formula; case; method; remark; result
a-SiO2 in the dried state (surface concentration of free OH: 1.4/nm²) with Si sites that are strained and exposed; SiH4 adsorbed, 1.45 nm² cell, gas at 10 Pa; transition-state theory on optB88-vdW//r2SCAN+rVV10; "not checked against measurements; one patch of a glass that a learned potential made; the slab has a lower form"; log10 of the equilibrium fractional coverage by the intact molecule, ignoring reactions (250 °C) -6.3
amorphous InGaZnO4 (a-InGaZnO4); "O atom (bonded to 1 In and 2 Ga; 2.57 Å from the defect) at an O vacancy holding one H (charge -1; as H on metal; the missing O was bonded to 1 In, 1 Ga and 2 Zn; nearest metals Ga at 1.7 Å, Zn at 2.0 Å, Zn at 2.4 Å, In at 3.1 Å and Ga at 3.2 Å)"; LAK on r2SCAN geometries; "such values missed their lab check; a learned potential made the glass; it may ionize in a larger cell; metals trap two of the electrons, and in HSE06 such forms are almost never as stable as charge +1"; quadrupole coupling C_Q of ¹⁷O 4.00 MHz